DFT results

Task: estimate the DFT (r2SCAN) result for CoHf$_{6}$Te$_{2}$ (P$\bar{6}$2m).
Answer: enthalpy of formation -0.48 eV atom⁻¹

Q: What does DFT-PBEsol give for Ag$_{2}$AlO$_{4}$ (I4$_{1}$/a) (remark: doubtful: the average over energy may be far from the value at the Fermi level itself, and can even change the other way)?
A: The D(E) averaged from about 0.4 eV below to about 0.4 eV above E$_{F}$ is 0.492 states/eV per atom.